DFT results

With r²SCAN+D4, we obtain for ordered In₀.₅Al₀.₅P₀.₂₅As₀.₇₅ (P4̄m2) (+1% biaxial strain in the (110) plane) an E_strain of 1.543 meV atom⁻¹ and a direction-averaged in-plane stress σip (positive for tension) of 0.992 GPa.
Calculations on MnP-type NiSi (+1% biaxial strain in the (100) plane) with DFT (PBEsol) yield an E_strain of 2.248 meV atom⁻¹ and a direction-averaged in-plane stress σip (positive for tension) of 2.859 GPa.